Calculated properties

Within r²SCAN+rVV10, UCs₄Se₅ (I4) is found to have an electron effective mass m_n* (density of states) of 31 m_0, a N_C (300 K) of 4.2e+21 per cm³, a CB1–CB2 separation of 0.09 eV, a hole effective mass of 5.5 m_0, a DOS effective mass m*_DOS (holes) of 4.7 m_0 and a VB effective density of states at 300 K of 2.5e+20 per cm³.

ThCu₂Rb₂Se₄ (C2/m) was studied in r²SCAN+rVV10, where its electron effective mass m_n* (density of states) equals 1.1 m_0, its N_C (300 K) equals 3e+19 per cm³, its CB1–CB2 separation equals 0.86 eV, its hole effective mass equals 1.0 m_0, its DOS effective mass m*_DOS (holes) equals 2.7 m_0 and its VB effective density of states at 300 K equals 1.1e+20 per cm³.

C5H7I3N2 (P-1) was studied in r²SCAN+rVV10, where its electron effective mass m_n* (density of states) equals 4.7 m_0, its N_C (300 K) equals 2.5e+20 per cm³, its CB1–CB2 separation equals 0.33 eV, its hole effective mass equals 3.0 m_0, its DOS effective mass m*_DOS (holes) equals 5.3 m_0 and its VB effective density of states at 300 K equals 3e+20 per cm³.

Within r²SCAN, Na₂Sb₂C₂O₄F₆ (C2/c) is found to have an electron effective mass m_n* (density of states) of 7.8 m_0, a N_C (300 K) of 5.4e+20 per cm³, a CB1–CB2 separation of 0.00 eV, a hole effective mass of 3.6 m_0, a DOS effective mass m*_DOS (holes) of 5.5 m_0 and a VB effective density of states at 300 K of 3.2e+20 per cm³.

Within r²SCAN+U, MoInO₄ (Cmmm) is found to have an electron effective mass m_n* (density of states) of 3.8 m_0, a N_C (300 K) of 1.8e+20 per cm³, a gap to the next-higher conduction band in the same spin channel of 0.22 eV, a separation between E_c↑ and E_c↓ of 0.55 eV, a hole effective mass of 1.4 m_0 and a DOS effective mass m*_DOS (holes) of 1.8 m_0.

Rb3La2AcSe6 (C2/m) was studied in r²SCAN+rVV10, where its electron effective mass m_n* (density of states) equals 1.4 m_0, its N_C (300 K) equals 4.2e+19 per cm³, its CB1–CB2 separation equals 0.21 eV, its hole effective mass equals 1.3 m_0, its DOS effective mass m*_DOS (holes) equals 2.3 m_0 and its VB effective density of states at 300 K equals 8.7e+19 per cm³.

Sc₂CuNaSe₄ (Cmcm) was studied in r²SCAN, where its electron effective mass m_n* (density of states) equals 2.3 m_0, its N_C (300 K) equals 8.6e+19 per cm³, its CB1–CB2 separation equals 0.00 eV, its hole effective mass equals 0.62 m_0, its DOS effective mass m*_DOS (holes) equals 0.89 m_0 and its VB effective density of states at 300 K equals 2.1e+19 per cm³.

Within r²SCAN+rVV10, InTl₂NaCl₆ (P2₁/c) is found to have an electron effective mass m_n* (density of states) of 0.91 m_0, a N_C (300 K) of 2.2e+19 per cm³, a CB1–CB2 separation of 0.50 eV, a hole effective mass of 2.0 m_0, a DOS effective mass m*_DOS (holes) of 3.7 m_0 and a VB effective density of states at 300 K of 1.8e+20 per cm³.